We ran r²SCAN on the zirconium platinum phosphide Zr<sub>6</sub>Pt<sub>2</sub>P (P-62m) and found that its hyperbolic bandwidth is 0.00 eV and its average interband dielectric loss factor ε″ over the 800–2500 nm band is 54.